Relaxed structures from a DFT study of the reaction Cu(dmap)2* → Cu(dmap)* + dmap* on Al-terminated θ-CuAl2(001) precovered with 10.9 O per nm²

They can include metastable forms and reference structures, such as a clean host or a free molecule. Learned potentials proposed many of the starting structures, and made any amorphous part.

A slab (Al80Cu30O20), relaxed in rev-vdW-DF2 with the first 60 atoms held:
130
Lattice="13.5152 0 0 0 13.5152 0 0 0 25" pbc="T T F"
Al 2.275 0.068 6
Al 5.474 0.428 6
Al 13.447 2.275 6
Al 3.131 2.635 6
Al 7.681 2.771 6
Al 10.88 3.131 6
Al 5.338 4.978 6
Al 8.537 5.338 6
Al 13.087 5.474 6
Al 2.771 5.834 6
Al 10.744 7.681 6
Al 0.428 8.041 6
Al 4.978 8.177 6
Al 8.177 8.537 6
Al 2.635 10.384 6
Al 5.834 10.744 6
Al 10.384 10.88 6
Al 0.068 11.24 6
Al 8.041 13.087 6
Al 11.24 13.447 6
Cu 0 0 7.218
Cu 9.461 1.352 7.218
Cu 5.406 2.703 7.218
Cu 1.352 4.055 7.218
Cu 10.812 5.406 7.218
Cu 6.758 6.758 7.218
Cu 2.703 8.109 7.218
Cu 12.164 9.461 7.218
Cu 8.109 10.812 7.218
Cu 4.055 12.164 7.218
Al 3.987 0.924 8.435
Al 7.186 1.284 8.435
Al 11.736 1.419 8.435
Al 1.419 1.779 8.435
Al 9.393 3.627 8.435
Al 12.591 3.987 8.435
Al 3.627 4.122 8.435
Al 6.826 4.482 8.435
Al 1.284 6.33 8.435
Al 4.482 6.69 8.435
Al 9.033 6.826 8.435
Al 12.232 7.186 8.435
Al 6.69 9.033 8.435
Al 9.889 9.393 8.435
Al 0.924 9.529 8.435
Al 4.122 9.889 8.435
Al 12.096 11.736 8.435
Al 1.779 12.096 8.435
Al 6.33 12.232 8.435
Al 9.529 12.591 8.435
Cu 0 0 9.653
Cu 9.461 1.352 9.653
Cu 5.406 2.703 9.653
Cu 1.352 4.055 9.653
Cu 10.812 5.406 9.653
Cu 6.758 6.758 9.653
Cu 2.703 8.109 9.653
Cu 12.164 9.461 9.653
Cu 8.109 10.812 9.653
Cu 4.055 12.164 9.653
Al 5.634 0.396 10.644
Al 5.818 10.542 10.712
Al 13.488 2.319 10.806
Al 3.215 2.675 10.835
Al 10.854 3.156 10.811
Al 8.567 5.286 10.812
Al 10.687 7.622 10.813
Al 8.058 8.507 10.847
Al 2.339 0.137 10.9
Al 7.682 2.749 10.879
Al 5.342 4.907 10.857
Al 13.113 5.433 10.854
Al 0.426 8.039 10.892
Al 4.91 7.95 10.911
Al 10.287 10.804 10.856
Al 11.1 13.429 10.888
Al 2.709 5.865 11.006
Al 2.73 10.338 11.045
Al 8.169 12.966 10.959
Al 13.167 11.389 11.119
Cu 1.486 3.916 12.036
O 1.271 11.089 12.047
Cu 4.452 11.985 11.987
Cu 13.147 0.276 12.086
Cu 5.436 2.503 12.083
Cu 6.841 6.567 12.088
Cu 2.703 8.12 12.076
Cu 11.953 9.321 12.136
Cu 7.867 10.679 12.077
Cu 9.271 1.246 12.173
Cu 10.957 5.389 12.233
O 2.921 13.231 12.745
Al 9.106 6.816 13.131
Al 6.912 0.784 13.273
Al 9.257 3.864 13.298
Al 6.643 4.303 13.326
Al 9.787 9.72 13.34
Al 4.053 1.02 13.404
Al 13.078 4.471 13.445
Al 12.758 7.501 13.55
Al 6.935 8.912 13.639
Al 0.954 9.891 13.637
Al 1.152 2.127 13.722
Al 3.469 4.003 13.711
Al 1.584 12.316 13.654
Al 11.689 1.596 13.767
O 10.135 2.417 13.798
Al 6.347 11.737 13.807
Al 11.985 11.936 13.79
Al 9.466 12.827 13.84
O 0.759 0.392 13.899
O 6.01 7.41 13.891
Al 3.835 9.559 14.006
O 5.36 13.352 13.953
O 8.752 8.374 14.093
O 5.14 4.783 14.244
O 0.138 6.029 14.178
Al 1.83 7.013 14.239
O 10.319 11.223 14.201
O 2.954 2.25 14.294
O 12.991 2.797 14.299
O 2.508 10.769 14.282
O 0.061 11.354 14.308
Al 4.52 6.535 14.35
O 5.594 10.129 14.355
O 7.741 12.896 14.357
O 11.171 13.49 14.403
O 2.9 5.581 14.485
O 0.603 8.386 14.508
O 3.481 7.972 14.848
